formula & symmetry & theory & result \\
\hline
TlLaSnCl$_6$ & P$\bar{3}$1c, No. 163 & r²SCAN+rVV10 & 6s-projected electron count per Tl site in the occupied bands 2.0; occupied Tl 6s band centre relative to the VBM -3.44 eV; 6p-projected electron count per Tl site in the occupied bands 0.7; 5d-projected electron count per La site in the occupied bands 1.5; 4f-projected electron count per La site in the occupied bands 0.2; occupied La 4f band centre relative to the VBM -2.12 eV \\
Mg$_{14}$MnCrO$_{16}$ & Pmmm, No. 47 & r²SCAN+U & 3d-projected electron count per Mn site in the occupied bands 5.2; occupied Mn 3d band centre relative to the VBM -4.58 eV; 3d-projected electron count per Cr site in the occupied bands 4.5; occupied Cr 3d band centre relative to the VBM -2.64 eV; 2p-projected electron count per O site in the occupied bands 5.5; occupied O 2p band centre relative to the VBM -5.78 eV \\
Pt$_5$CuZn$_4$ & P4/mmm, No. 123 & DFT (r2SCAN) & 5d-projected electron count per Pt site in the occupied bands 9.3; E$_F$-referenced center of mass of the occupied Pt 5d partial DOS -3.26 eV; 3d-projected electron count per Cu site in the occupied bands 9.7; E$_F$-referenced center of mass of the occupied Cu 3d partial DOS -2.31 eV; 3d-projected electron count per Zn site in the occupied bands 10; E$_F$-referenced center of mass of the occupied Zn 3d partial DOS -7.34 eV \\
CaMnNiGe2 & I-4m2 & DFT (r2SCAN) & 3d-projected electron count per Mn site in the occupied bands 5.7; E$_F$-referenced center of mass of the occupied Mn 3d partial DOS -2.93 eV; 3d-projected electron count per Ni site in the occupied bands 8.9; E$_F$-referenced center of mass of the occupied Ni 3d partial DOS -1.87 eV; 4s-projected electron count per Ge site in the occupied bands 1.5; E$_F$-referenced center of mass of the occupied Ge 4s partial DOS -9.05 eV \\
InSn$_2$Se$_3$ & I4/mmm, No. 139 & r²SCAN+rVV10 & 4p-projected electron count per Se site in the occupied bands 4.5; E$_F$-referenced center of mass of the occupied Se 4p partial DOS -3.61 eV \\
Y$_3$Fe$_8$Co & R$\bar{3}$m, No. 166 & DFT (r2SCAN) & 4d-projected electron count per Y site in the occupied bands 2.3; E$_F$-referenced center of mass of the occupied Y 4d partial DOS -2.04 eV; 3d-projected electron count per Fe site in the occupied bands 6.7; E$_F$-referenced center of mass of the occupied Fe 3d partial DOS -2.40 eV; 3d-projected electron count per Co site in the occupied bands 7.8; E$_F$-referenced center of mass of the occupied Co 3d partial DOS -2.10 eV \\
ZrAsH & P-6m2 & DFT (r2SCAN) & 1s-projected electron count per H site in the occupied bands 1.1; E$_F$-referenced center of mass of the occupied H 1s partial DOS -5.50 eV \\
Sc2Fe5ZnB2 & P4/mbm & DFT (r2SCAN) & 3d-projected electron count per Sc site in the occupied bands 2.0; E$_F$-referenced center of mass of the occupied Sc 3d partial DOS -2.23 eV; 3d-projected electron count per Fe site in the occupied bands 6.8; E$_F$-referenced center of mass of the occupied Fe 3d partial DOS -2.53 eV; 3d-projected electron count per Zn site in the occupied bands 9.9; E$_F$-referenced center of mass of the occupied Zn 3d partial DOS -7.26 eV \\
TlHgCl$_3$ & Pnma, No. 62 & r²SCAN+rVV10 & 6s-projected electron count per Tl site in the occupied bands 2.0; occupied Tl 6s band centre relative to the VBM -2.93 eV; 6p-projected electron count per Tl site in the occupied bands 0.8; 5d-projected electron count per Hg site in the occupied bands 10; occupied Hg 5d band centre relative to the VBM -5.60 eV; 3p-projected electron count per Cl site in the occupied bands 5.5 \\
Y$_2$Ru$_2$In$_3$ & C2/m, No. 12 & DFT (r2SCAN) & 4d-projected electron count per Y site in the occupied bands 1.9; E$_F$-referenced center of mass of the occupied Y 4d partial DOS -2.12 eV; 4d-projected electron count per Ru site in the occupied bands 7.6; E$_F$-referenced center of mass of the occupied Ru 4d partial DOS -1.64 eV; 5s-projected electron count per In site in the occupied bands 1.1; E$_F$-referenced center of mass of the occupied In 5s partial DOS -6.05 eV \\
Rh$_2$PtSn$_4$ & R$\bar{3}$m, No. 166 & DFT (r2SCAN) & 5p-projected electron count per Sn site in the occupied bands 2.4; E$_F$-referenced center of mass of the occupied Sn 5p partial DOS -3.53 eV \\
AuGa$_8$ & I4/mmm, No. 139 & DFT (r2SCAN) & 5d-projected electron count per Au site in the occupied bands 9.5; E$_F$-referenced center of mass of the occupied Au 5d partial DOS -5.12 eV; 4s-projected electron count per Ga site in the occupied bands 1.2; E$_F$-referenced center of mass of the occupied Ga 4s partial DOS -5.22 eV; 4p-projected electron count per Ga site in the occupied bands 1.8; E$_F$-referenced center of mass of the occupied Ga 4p partial DOS -4.54 eV \\
Rb$_2$Ni$_3$PdF$_{12}$ & R$\bar{3}$m, No. 166 & r²SCAN+U & 2p-projected electron count per F site in the occupied bands 5.7; occupied F 2p band centre relative to the VBM -3.75 eV \\
HfPd$_2$Cu & Pmmn, No. 59 & DFT (r2SCAN) & 5d-projected electron count per Hf site in the occupied bands 2.9; E$_F$-referenced center of mass of the occupied Hf 5d partial DOS -2.98 eV; 4d-projected electron count per Pd site in the occupied bands 9.2; E$_F$-referenced center of mass of the occupied Pd 4d partial DOS -3.59 eV; 3d-projected electron count per Cu site in the occupied bands 9.7; E$_F$-referenced center of mass of the occupied Cu 3d partial DOS -3.03 eV \\
La$_2$Ir$_4$CuSn$_3$ & P$\bar{4}$m2, No. 115 & DFT (r2SCAN) & 5d-projected electron count per La site in the occupied bands 2.0; E$_F$-referenced center of mass of the occupied La 5d partial DOS -2.68 eV; 4f-projected electron count per La site in the occupied bands 0.2; E$_F$-referenced center of mass of the occupied La 4f partial DOS -1.81 eV; 5d-projected electron count per Ir site in the occupied bands 8.2; E$_F$-referenced center of mass of the occupied Ir 5d partial DOS -2.52 eV \\
C15 HoPt$_2$ & - & DFT (r2SCAN) & 5d-projected electron count per Ho site in the occupied bands 2.1; E$_F$-referenced center of mass of the occupied Ho 5d partial DOS -3.22 eV; 5d-projected electron count per Pt site in the occupied bands 8.9; E$_F$-referenced center of mass of the occupied Pt 5d partial DOS -3.71 eV \\
Ba$_3$In$_8$Ga$_3$ & C2/m, No. 12 & DFT (r2SCAN) & 5p-projected electron count per Ba site in the occupied bands 5.9; E$_F$-referenced center of mass of the occupied Ba 5p partial DOS -13.82 eV; 5s-projected electron count per In site in the occupied bands 1.2; E$_F$-referenced center of mass of the occupied In 5s partial DOS -5.30 eV; 5p-projected electron count per In site in the occupied bands 2.1; E$_F$-referenced center of mass of the occupied In 5p partial DOS -2.82 eV \\
Sr4YTi3O12 & Im-3m & DFT (r2SCAN) & 4d-projected electron count per Y site in the occupied bands 1.4; E$_F$-referenced center of mass of the occupied Y 4d partial DOS -2.75 eV; 3d-projected electron count per Ti site in the occupied bands 2.0; E$_F$-referenced center of mass of the occupied Ti 3d partial DOS -3.09 eV; 2p-projected electron count per O site in the occupied bands 5.0; E$_F$-referenced center of mass of the occupied O 2p partial DOS -1.99 eV \\
Ni$_2$ScSnO$_6$ & R3, No. 146 & r²SCAN+U & 3d-projected electron count per Ni site in the occupied bands 8.1; E$_F$-referenced center of mass of the occupied Ni 3d partial DOS -3.30 eV; 3d-projected electron count per Sc site in the occupied bands 1.1; E$_F$-referenced center of mass of the occupied Sc 3d partial DOS -3.57 eV; 5s-projected electron count per Sn site in the occupied bands 0.6; E$_F$-referenced center of mass of the occupied Sn 5s partial DOS -6.96 eV \\
Ba3Cu3Ga8 & Immm & DFT (r2SCAN) & 4p-projected electron count per Ga site in the occupied bands 2.5; E$_F$-referenced center of mass of the occupied Ga 4p partial DOS -3.14 eV \\
Ni$_3$AuAl$_2$ & P4/mmm, No. 123 & DFT (r2SCAN) & 3d-projected electron count per Ni site in the occupied bands 9.0; E$_F$-referenced center of mass of the occupied Ni 3d partial DOS -1.98 eV; 5d-projected electron count per Au site in the occupied bands 9.7; E$_F$-referenced center of mass of the occupied Au 5d partial DOS -4.75 eV; 3p-projected electron count per Al site in the occupied bands 2.4; E$_F$-referenced center of mass of the occupied Al 3p partial DOS -4.48 eV \\
Rb$_2$LiGa$_3$F$_{12}$ & R$\bar{3}$m, No. 166 & DFT (r2SCAN) & 2p-projected electron count per F site in the occupied bands 5.7; occupied F 2p band centre relative to the VBM -1.56 eV \\
SrNbTeO$_6$ & P$\bar{3}$1c, No. 163 & DFT (r2SCAN) & 4d-projected electron count per Nb site in the occupied bands 2.6; E$_F$-referenced center of mass of the occupied Nb 4d partial DOS -5.86 eV; 5s-projected electron count per Te site in the occupied bands 1.1; E$_F$-referenced center of mass of the occupied Te 5s partial DOS -9.78 eV; 5p-projected electron count per Te site in the occupied bands 1.4; E$_F$-referenced center of mass of the occupied Te 5p partial DOS -7.73 eV \\
GdOsRhSi$_2$ & I$\bar{4}$m2, No. 119 & DFT (r2SCAN) & 5d-projected electron count per Gd site in the occupied bands 2.1; E$_F$-referenced center of mass of the occupied Gd 5d partial DOS -3.00 eV; 4f-projected electron count per Gd site in the occupied bands 7.1; E$_F$-referenced center of mass of the occupied Gd 4f partial DOS -5.17 eV; 5d-projected electron count per Os site in the occupied bands 7.2; E$_F$-referenced center of mass of the occupied Os 5d partial DOS -2.84 eV \\